Computed values

formula	symmetry	case	method	remark	result
SiI2N(CH3)2* dissociation to N(CH3)2* + SiI2* on Si-terminated TiSi2 (C54) (111)	-	-	optB88-vdW//rev-vdW-DF2	not checked against measurements	energy change of the surface reaction, each species adsorbed on its own 0.26 eV
phosphosilicate glass with one P to eight Si (modelled as Si32P4O74)	-	reaction P-O + HCl → P-Cl + H-O of one molecule with one P-O bond, at one 1.56 Å bond picked as typical, with the attacked P bonded to 4 O, and the leaving O to 1 P and 1 Si at an angle of 144° to the bond	PBE0-D3(BJ) on r2SCAN+rVV10 geometries	barely checked against measurements; the glass is a bond-switching model; other bonds change too; probably about 0.2 eV too low, to judge by coupled cluster on molecules; the highest of 2 saddles; a higher saddle may lie on the way	TS energy (relative to the isolated molecule and bare glass) 2.27 eV; activation energy E_a from the lowest-energy pre-reaction state at the bond 2.72 eV
HCOOH(a) → HCOO(a) + H(a) on the Cu(111) facet	-	-	optB88-vdW//rev-vdW-DF2	the same calculation in rev-vdW-DF2 missed its lab check	energy barrier for the surface reaction from the adsorbed initial state 0.63 eV; apparent activation energy relative to the gas-phase reactant 0.16 eV
pristine RuAl(110)	-	surface Ru atom (bonded to 6 Al and 4 Ru, and to Cl of the adsorbate; 0.1 Å above the adsorbate-free surface's top heavy atom; one of 2 alike) beside reacted AlMeCl2 (split into CH3AlCl (on Ru) and Cl (on Al and Ru)), 1.00 nm⁻² coverage	r2SCAN+rVV10	other products may be lower	minimum Ru–Al bond length 2.52 Å; longest Ru–Al bond length 2.68 Å; minimum bond distance r_min(Ru–Ru) 2.91 Å; longest Ru–Ru bond length 3.04 Å; surface–adsorbate Ru–Cl bond length 2.50 Å
β-Si3N4(0001) with 6.0 OH and 6.0 NH per nm²	-	etch step (*N)2(*NH)SiF + HF(g) → (*N)2SiF2···*NH2 (HF adding across the Si-N back bond (to *NH), with a neighbouring group of the surface as the proton's relay), 1.50 nm² cell	r2SCAN+rVV10	this method missed its lab check on barriers; the surface is metastable, as it has a lower form	E_a (from the adsorbed state) 1.21 eV; transition-state energy relative to the separated reactants 0.64 eV; reverse barrier height 0.45 eV
NH3* → NH2* + H* on Rh(111) already carrying 7.9 × 10¹⁴ NH/cm²	-	simulation cell of 1.01 nm² in the surface plane	r2SCAN+rVV10//rev-vdW-DF2	the same calculation in rev-vdW-DF2 missed its lab check on clean surfaces' barriers; the layer rearranges into a higher form than its reference, and a lower one may exist; the slab's lower magnetic state isn't used	energy barrier for the surface reaction from the adsorbed initial state 1.15 eV; reverse activation energy relative to the separately adsorbed products 0.58 eV; apparent activation energy relative to the gas-phase reactant 0.78 eV
Si-substituted Pca2₁ HfO2, 6.25% of cation sites	-	(001) thin film under +1% epitaxial strain, equal biaxial, one Hf30Si2O64 SQS supercell, single-domain, Cartesian 1 along the longest lattice vector of the polar cell, 3 along +P with fluorite as the zero of polarization	r2SCAN+rVV10	the polar phase is strongly distorted	clamped-ion e33 0.47 C/m2; e33 (internal-strain contribution) -2.35 C/m2; unrelaxed-ion elastic constant C33 460 GPa
AlMe3 adsorbed on bare θ-TaN(0001), ending in Ta	-	molecular adsorbate, areal density 1.12 nm⁻²	rev-vdW-DF2	the same calculation in r2SCAN+rVV10 missed its lab check; counts from the monomer, though the vapour can be largely dimers; the surface is metastable, as it has a lower form; at best metastable, as a reacted form is lower in r2SCAN+rVV10	binding energy to the surface (negative if bound) -2.19 eV
HfCl4 on Si(111) terminated by one OH group per surface Si atom	-	molecular adsorbate, areal density 0.87 nm⁻²	RPBE-D3//r2SCAN+rVV10	not checked against measurements; an idealized termination	binding energy to the surface (negative if bound) -0.63 eV
4H-SiC	P63mc	P on C's site next to interstitial N, 4H polytype, charge 0, C1 symmetry, local vibrational mode: the 2nd highest of 2 found about its light atoms	RPBE at r2SCAN's lattice	may lie within the host's longitudinal optical band	ν_harm 967 1/cm
Cu at the Σ7 (321)/[-111] symmetric tilt GB in bcc Mo	-	1 solute atom per 0.93 nm²	r2SCAN	not checked against measurements	E_seg^FS (substitutional site in bulk Mo → most stable site on either fracture surface, negative = bound) -1.31 eV
CF2⁺ + H + 2e⁻ channel in electron ionization of gaseous CHF2	-	-	ωB97M-V//ωB97X-D3(BJ)	not checked against measurements	0 K thermochemical limit for the reaction 14.01 eV
MgCl2(10-14) slab	-	reaction Mg* + 2 Cl* + CF3COOH(g) → Mg vacancy + MgCl(CF3COO)(g) + HCl(g) at a top Mg atom (originally bonded to 5 Cl), lateral cell area of 1.56 nm²	ωB97M-V//r2SCAN+rVV10	r2SCAN+rVV10 missed its lab check on which materials etch	total reaction energy per atom removed 3.18 eV
amorphous SiO2 with a surface Si-CH3 density of 4.1 nm⁻²	-	C atom (in C3H6O; bonded to 3 H and C; one of 2 alike) of reacted acetone (turned into C4H9O (with CH3 from the slab, on Si)), 0.69 nm⁻² coverage	PBEsol ΔSCF on r2SCAN+rVV10 geometries	its lab check passed, but had no case like this; one small patch, and a learned potential made the glass; other products may be lower	C 1s XPS peak position on a binding-energy scale zeroed at the adsorbate-free surface's vacuum level and calibrated with one measured line 289.86 eV
fragmentation of adsorbed W(CO)3 into W(CO)2 and CO adspecies on Si-terminated t-WSi2(112)	-	-	RPBE//rev-vdW-DF2	this method puts whole depositions too far uphill	energy change of the surface reaction, each species adsorbed on its own 0.47 eV
a-Al3Ta	-	melt-and-quench method	PBEsol	a learned potential made the glass	D(E_F) 0.45 states/(eV atom); energy above the I4/mmm crystal 0.277 eV/atom